Simulation summary

Within PBE0@PBE, ordered Sn₀.₅Ge₀.₅S (Pmc2₁, No. 26) is found to have a calculated band gap of 1.87 eV.

Within HSE06@PBE, rutile-type ZrO₂ is found to have a calculated widest gap near the Fermi level of 5.602 eV and a calculated gap between filled and empty levels of 5.602 eV. Measurements on ZrO2 (phase not stated) find a band gap of 5.8 eV.

a (010)-oriented Li₂CrO₃ surface (Cc, No. 9) (4.2 Å thick film) was studied in PBE, where its ionization energy equals 3.17 eV.

Within PET-OMat-S (machine-learned potential), a nitrogen atom occupying a carbon lattice site (N_C) (site 5 of 6) in GeSi₅C₆ (P3m1, No. 156) (1 of 24 replaced) is found to have a substitution energy of -1.02 eV.